First-principles data

PTO (space group #221), on the lattice of PbZrO3; revTPSS; calculated bandgap energy: 1.67 eV